DFT results

* InGaZnO4 (amorphous, low density, 4.75 g/cm³), In atom (with a share of the trapped electrons; neighbours O at 2.15, 2.17, 2.19 and 2.58 Å; nearest metal Ga at 2.65 Å; 1.97 Å from the defect) at an O vacancy holding one H (charge -1; as H on metal; the missing O was bonded to 2 In and 1 Ga; nearest metals Ga at 1.9 Å, In at 2.0 Å, In at 2.2 Å, Zn at 3.3 Å and Zn at 3.4 Å): r²SCAN (remark: such values missed their lab check, which had only other elements; a learned potential made the glass; the structure isn't a minimum in HSE06; metals trap two of the electrons, and in HSE06 such forms are almost never as stable as charge +1; the sign means little, as η is near 1) C_Q(¹¹⁵In) -239 MHz, EFG asymmetry parameter η 0.97